LiVMo3O12 [P1]; hybrid DFT (HSE06); calculated band gap 3.36 eV